Computed values

DFT (PBEsol) gives Hf0.75Zr0.25O2:Y (Pca2₁, 12.5% cation-site substitution, 3.12% of O sites vacant for charge balance) (stress-free, one quasi-random Hf21Zr7Y4O62 cell) (remark: not checked against measurements) a mean optical dielectric constant of 5.05.